monoclinic Cs6Au2Br3Cl in C2/m, monoclinic | r2SCAN+rVV10 | per-atom electron population of the occupied Cs(5p) states: 6.0 | mean energy of the filled cesium 5p states measured from the valence band edge: -7.29 eV | per-atom electron population of the occupied Au(5d) states: 10 | mean energy of the filled gold 5d states measured from the valence band edge: -1.09 eV | per-atom electron population of the occupied Br(4p) states: 5.8 | mean energy of the filled bromine 4p states measured from the valence band edge: -1.33 eV
La2Pd2Pt4P in I4/mmm | r2SCAN | per-atom electron population of the occupied Pt(5d) states: 9.0 | centre of gravity of the occupied Pt 5d states with respect to the Fermi energy: -3.60 eV | per-atom electron population of the occupied P(3p) states: 3.6 | centre of gravity of the occupied P 3p states with respect to the Fermi energy: -5.72 eV
C5H6N2 in P212121 | r2SCAN+rVV10 | per-atom electron population of the occupied C(2p) states: 2.8 | mean energy of the filled carbon 2p states measured from the valence band edge: -5.03 eV | per-atom electron population of the occupied H(1s) states: 0.6 | mean energy of the filled hydrogen 1s states measured from the valence band edge: -6.39 eV | per-atom electron population of the occupied N(2p) states: 3.9 | mean energy of the filled nitrogen 2p states measured from the valence band edge: -4.45 eV
tetragonal Ni3RhGa4 in I4/mmm, tetragonal | r2SCAN | per-atom electron population of the occupied Ni(3d) states: 8.9 | centre of gravity of the occupied Ni 3d states with respect to the Fermi energy: -2.18 eV | per-atom electron population of the occupied Rh(4d) states: 8.4 | centre of gravity of the occupied Rh 4d states with respect to the Fermi energy: -3.20 eV | per-atom electron population of the occupied Ga(4s) states: 1.0 | centre of gravity of the occupied Ga 4s states with respect to the Fermi energy: -7.98 eV
tetragonal Ti5MoRh4 in P4/mmm, tetragonal | r2SCAN | per-atom electron population of the occupied Ti(3d) states: 2.8 | centre of gravity of the occupied Ti 3d states with respect to the Fermi energy: -2.52 eV | per-atom electron population of the occupied Mo(4d) states: 5.5 | centre of gravity of the occupied Mo 4d states with respect to the Fermi energy: -1.93 eV | per-atom electron population of the occupied Rh(4d) states: 8.3 | centre of gravity of the occupied Rh 4d states with respect to the Fermi energy: -3.55 eV
tetragonal Ni2Pt6Ga in P4_2/mnm, tetragonal | r2SCAN | per-atom electron population of the occupied Ni(3d) states: 8.7 | centre of gravity of the occupied Ni 3d states with respect to the Fermi energy: -1.94 eV | per-atom electron population of the occupied Pt(5d) states: 9.0 | centre of gravity of the occupied Pt 5d states with respect to the Fermi energy: -3.50 eV | per-atom electron population of the occupied Ga(4s) states: 1.1 | centre of gravity of the occupied Ga 4s states with respect to the Fermi energy: -8.09 eV
LiVTeO6 in P-31c | r2SCAN | per-atom electron population of the occupied V(3d) states: 2.8 | mean energy of the filled vanadium 3d states measured from the valence band edge: -3.24 eV | per-atom electron population of the occupied Te(5s) states: 0.7 | mean energy of the filled tellurium 5s states measured from the valence band edge: -8.85 eV | per-atom electron population of the occupied Te(5p) states: 1.2 | mean energy of the filled tellurium 5p states measured from the valence band edge: -5.09 eV
trigonal SrNiCuSi in P-3m1, trigonal | r2SCAN | per-atom electron population of the occupied Ni(3d) states: 9.0 | centre of gravity of the occupied Ni 3d states with respect to the Fermi energy: -1.89 eV | per-atom electron population of the occupied Cu(3d) states: 9.8 | centre of gravity of the occupied Cu 3d states with respect to the Fermi energy: -3.71 eV | per-atom electron population of the occupied Si(3p) states: 3.7 | centre of gravity of the occupied Si 3p states with respect to the Fermi energy: -3.29 eV